Calculations on a C atom (in C2H5; bonded to 3 H and C) of reacted AlEt3 (split into C4H10Al (on O) and C2H5 (on Ga)) on amorphous InGaZnO₄ with a surface OH density of 6.9 nm⁻² (surface coverage 0.86 nm⁻²) with PBEsol ΔSCF on r2SCAN+rVV10 geometries (remark: not checked against measurements; one small patch, and a learned potential made the glass; the surface is metastable, as it has a lower form; other products may be lower) yield a C 1s binding energy shift relative to C bonded to 3 H and C in gas-phase AlEt3 of -0.78 eV.
With PBEsol ΔSCF on r2SCAN+rVV10 geometries, we obtain for a surface Ru atom (bonded to H, O and 9 Ru, and to O of the adsorbate; 1.0 Å below the adsorbate-free surface's top heavy atom) beside the adsorbed product of the step H2O → OH* + H* (H2O dissociates at a bond to H) on Ru(0001), with a quarter layer of O in hcp hollows (2×2) (coverage 0.99 per nm²) (remark: the product may have lower forms) a Ru 3d5/2 binding energy (referenced to the Fermi level, calibrated to one measured line) of 280.23 eV and a Ru 3d5/2 BE shift from the substrate signal of 0.24 eV.
With r2SCAN + Boltzmann transport with a constant mean free path, we obtain for Al₈Mo₃ [C2/m, #12] (r2SCAN cell and atomic positions, with c > a > b) (remark: this method missed its lab check; its Fermi surface is small, so slight doping could change this greatly; it has a gap, or nearly one, in some functional, so may be no metal; the bands' parts of the mean Hall coefficient nearly cancel, so unequal scattering could change even its sign) an apparent carrier concentration from the magnitude of the mean Hall coefficient at 295 K of 0.0480 ×10²² cm⁻³ and a Hall mobility per nm of mean free path at 295 K of 2.87 cm²/(V s).
With PW6B95-D3(BJ)//ωB97X-D3(BJ), we obtain for the gas-phase reaction Al(CH3CH(CH3)O)(CH3)2 + Si(NH2)4 → Al(NHSi(NH2)3)(CH3)2 + CH3CH(CH3)OH (second reactant: a molecular model of an amino group; surface modeled: silicon nitride) (remark: not checked against measurements; the new group bends back onto the metal, which a surface may not allow) a molar reaction enthalpy ΔrH at T = 298 K of -16.3 kJ/mol.
With PBEsol on r2SCAN geometries, we obtain for substitutional Cr on the Cu site in CuAl₂ [I4/mcm, #140] (chemical potentials bounded by the elemental phases or spontaneous vacancy formation, competing compounds not considered) (remark: not checked against measurements) a solution energy of Cr under Cu-rich conditions, relative to bulk Cr of 1.12 eV and a solution energy of Cr under Al-rich conditions, relative to bulk Cr of 0.60 eV.
Calculations on a polar o-phase (Pca21) HfO₂ (110) film with 8 layers of metal ions and vacuum on both sides (c-axis polarization, substitution of 2 F for one O on both sides of the slab (1 per side, cell area 36 Å²)) with r2SCAN+rVV10 (remark: the same calculation in HSE06 missed its lab check; the k-mesh can miss a band edge) yield a bulk-referenced ionization potential (average of the two surfaces) of 8.39 eV.
Calculations on CNH₂(ads) → CNH(ads) + H(ads) on hexagonal MoSi₂(10-11) (Si termination) with harmonic transition-state theory on optB88-vdW//rev-vdW-DF2 (remark: the same calculation in rev-vdW-DF2 missed its lab check on barriers; the barrier may be too low, as DFT didn't follow the whole path) yield a base-10 logarithm of the forward reaction rate constant in s⁻¹ at 200 °C of 2.3, a base-10 logarithm of the forward reaction rate constant in s⁻¹ at 300 °C of 4.1, a base-10 logarithm of the forward reaction rate constant in s⁻¹ at 400 °C of 5.4 and a log₁₀(k_−1/s⁻¹), reverse step, per site with θ = 1 for each reacting adsorbate, T = 300 °C of 1.4.
Calculations on the unimolecular decomposition of GeF₂I₂(g) to GeFI₂(g) and F(g) with ωB97M-V//ωB97X-D3(BJ) (remark: not checked against measurements) yield a ΔE_diss(0 K) of 4.92 eV.